Simulation summary

We ran DFT (r2SCAN) on the (0001) surface of BeWN2 (P63mc) (remark: may be polar) and found that its surface energy is 2.38 J/m².
We ran DFT (r2SCAN) on Cu7Ag(014) (Pmmm, #47) and found that its surface energy is 1.45 J/m².